Pb2ZrTiO6 (space group I4mm), +1.5% biaxial strain in the (001) plane
functional: PBEsol
energy relative to the unstrained structure: 4.179 meV atom⁻¹
average in-plane stress (σxx + σyy)/2 (tensile > 0): 3.563 GPa

rhombohedral cobalt nickel silicide (Co3Ni2Si10) (space group R-3m), -3% (11-20) biaxial strain
functional: GFN1-xTB (tight binding)
energy relative to the unstrained structure: 16.88 meV atom⁻¹
average in-plane stress (σxx + σyy)/2 (tensile > 0): -6.809 GPa

tetragonal strontium yttrium silicide (SrY2Si2) (space group P4mm), +1% [001] uniaxial strain
functional: PBE
energy relative to the unstrained structure: 0.146 meV atom⁻¹
uniaxial normal stress (compression negative): 0.169 GPa

orthorhombic platinum mercury lead silicide (Pt10HgPbSi2) (space group Pmmm), -1.5% (100) biaxial strain, out-of-plane dimension fixed
functional: PET-OMat-S (machine-learned potential)
energy relative to the unstrained structure: 9.187 meV atom⁻¹
average in-plane stress (σxx + σyy)/2 (tensile > 0): -6.156 GPa

hexagonal zinc sulfide (ZnS) (space group P6_3mc), +1.6% (11-20) biaxial strain, out-of-plane dimension fixed
functional: Stillinger-Weber (force field)
energy relative to the unstrained structure: 4.851 meV atom⁻¹
average in-plane stress (σxx + σyy)/2 (tensile > 0): 2.353 GPa

tetragonal ordered Hf0.5Zr0.5SiO4 (space group I-4m2), +4.5% (001) biaxial strain, out-of-plane dimension fixed
functional: PBEsol
remark: doubtful
energy relative to the unstrained structure: 54.62 meV atom⁻¹

Hf3TiSSe7, sheet, +4% biaxial strain in its plane
functional: PET-MAD-S 1.6 (machine-learned potential)
energy relative to the unstrained structure: 29.34 meV atom⁻¹
average in-plane stress (tensile positive): 2.685 N/m

tetragonal rhenium molybdenum oxide (Re2MoO9) (space group P4/mmm), -3% [110] uniaxial strain
functional: MACE-MPA-0 (machine-learned potential)
energy relative to the unstrained structure: 7.624 meV atom⁻¹
uniaxial normal stress (compression negative): -5.845 GPa